First-principles data

CHf4N3 in #65 by GGA-PBE → density of states within about 0.2 eV of the Fermi level 0.244 states/eV per atom
HfNbS4, sheet, +2% biaxial strain in its plane by LDA → density of states within about 0.2 eV of the Fermi level 0.489 states/eV per atom
La in #229 by r²SCAN → density of states within about 0.2 eV of the Fermi level 2.744 states/eV per atom, mean Fermi velocity 2.929 10⁵ m/s
Co2Cu3 in R-3m, +3% biaxial strain in the (0001) plane, other dimensions held by LDA → density of states within about 0.2 eV of the Fermi level 1.002 states/eV per atom, spin polarisation near the Fermi level -63.23 %, largest spin moment on one atom 1.508 μB